Simulation summary

According to GGA-PBEsol, Sc2GeTe4 [Fd-3m] has a cell volume per atom of 31.1 Å³ per atom.

At the r²SCAN level, Ge2Si2C [Imm2] (at 4 GPa) shows a longest Ge–neighbour distance in the first coordination sphere of 2.350 angstrom and a relative volume change of -3.342 %.

According to r²SCAN, SrPtGe [P213] has a near-Fermi-level density of states (DOS, window half-width ≈ 0.4 eV) of 0.246 states/eV per atom.

At the PET-OMat-S (machine-learned potential) level, PtBi [P63/mmc] (on the lattice of PtSb) shows an arithmetic mean of the Voigt and Reuss shear moduli of 31.46 GPa, a Young's modulus E in the Hill approximation of 88.67 GPa, a C11 of 196.7 GPa, a C12 of 158.8 GPa, a C13 of 135.6 GPa and a C33 of 212.3 GPa.

At the HSE06 level, HfSi4C4Sn [Cm] shows a calculated energy gap of 0.00 eV.

According to GGA-PBEsol, AgCa2 [I4/mcm] has a near-Fermi-level density of states (DOS, window half-width ≈ 0.2 eV) of 0.770 states/eV per atom.

At the vdW-DF3-opt1 level, FeZr2Si2 [C2/m] shows a near-Fermi-level density of states (DOS, window half-width ≈ 0.2 eV) of 0.556 states/eV per atom.

According to mBJ, Lu4Si3GeO14 [R-3m] has an electron effective mass m* of 0.50 m_0.